Simulation summary

Crystal	Space group	System	Method	Result
ordered MgTe0.5S0.5	Cm, #8	-	PET-OMAD-S+D3(BJ) (machine-learned potential)	maximum zone-centre vibrational frequency of the computational cell 357.9 1/cm
Ba3As2P4N8O6	P-1, #2	-	r²SCANh	atomic volume 13.6 Å3/atom
Ta2W2Re	I4mm, #107	-	HISS+SOC	calculated electronic band gap 0.00 eV
ordered In0.2Ga0.6Al0.2As0.4Sb0.6	Cm, #8	P = 4.5 GPa	r²SCAN	atomic volume 25.6 Å3/atom
NaInTe2	P-3m1	-	r²SCAN	unit-cell edge length a 4.305 Å; unit-cell parameter c 7.556 Å; density 5.380 g/cm3; average nearest-neighbor distance ⟨dNN⟩ 3.064 Å
CaSiGeO5	C2/c, #15	-	r²SCAN	mean interatomic distance between germanium and its 4 nearest neighbouring atoms 1.870 Å; mean interatomic distance between silicon and its 4 nearest neighbouring atoms 1.635 Å
TlCdFCl2	P2_1/m, #11	-	mTASK	calculated electronic band gap 5.81 eV
barium hexafluorozirconate	Cmme, #67	+1.5% (001) biaxial strain	PBEsol	lowest optical-branch frequency at the BZ center (negative for an imaginary mode) 32.07 1/cm
LaAuGa6	P4/mmm, #123	P = 5 GPa	r²SCAN+SOC	density of states N(E) averaged over approximately EF ± 0.2 eV 0.241 states/eV per atom
ordered Ge0.75Sn0.25	P-3m1, #164	-	PBEsol+SOC	atomic volume 25.9 Å3/atom
Cd3HgZn2Te6	Cm	+3% biaxial strain in the (100) plane	r²SCAN	atomic volume 33.6 Å3/atom
chalcopyrite BeCN2	I-42d, #122	-	r²SCAN	atomic volume 6.1 Å3/atom
MgSc2CSn	P4/mmm, #123	-	HSE06	E_f -0.69 eV per atom
strontium thioaluminate	I422, #97	+0.8% (110) biaxial strain	PBEsol	calculated lowest direct bandgap 3.783 eV
zinc aluminate spinel	Fd-3m, #227	(001) plane strained biaxially by -1.5%, remaining dimensions unchanged	DD-PBE0	calculated electronic band gap 7.43 eV
Ru3Zn	Pmmm	-	SevenNet-0 (machine-learned potential)	lowest optical-branch frequency at the BZ center (negative for an imaginary mode) 27.49 1/cm
ordered Mg0.5Zn0.5S	I-42d, #122	-	PBEsol	ε(0) 7.8
PtRh2Al4	Cmmm, #65	-	PBEsol	density of states N(E) averaged over approximately EF ± 0.2 eV 0.328 states/eV per atom; Voigt–Reuss–Hill shear modulus 87.74 GPa; VRH Young's modulus 225.6 GPa; ν (Hill average) 0.286; longitudinal wave speed cL in a polycrystal 5.989 km s⁻¹; transverse sound velocity vt of the polycrystalline aggregate 3.280 km s⁻¹
LuSbO2	C2/m, #12	-	r²SCAN+D3(BJ)-ATM	density of states N(E) averaged over approximately EF ± 0.4 eV 0.176 states/eV per atom
ordered Mg0.75Zn0.25O	C2/m, #12	-	PET-OMat-S (machine-learned potential)	κl,avg (300 K) 10.79 W/m-K; average lattice thermal conductivity of the isotopically pure crystal at 300 K 11.12 W/m-K
WPd3	P6_3/mmc, #194	-	MACE-MPA-0 (machine-learned potential)	atomic volume 15.3 Å3/atom
Na4OCl2	I4/mmm, #139	-	N12	atomic volume 19.7 Å3/atom
FeTaCSe2	P3m1	-	sX-LDA	atomic volume 15.5 Å3/atom
AuCuIn4	P4/mmm, #123	-0.5% (110) biaxial strain	r²SCAN	unit-cell edge length a 4.535 Å; unit-cell parameter c 6.475 Å; density 8.976 g/cm3; average nearest-neighbor distance ⟨dNN⟩ 2.756 Å; minimum distance from Au to its nearest neighbors 2.832 Å; longest center-to-vertex distance in the Au coordination polyhedron 2.832 Å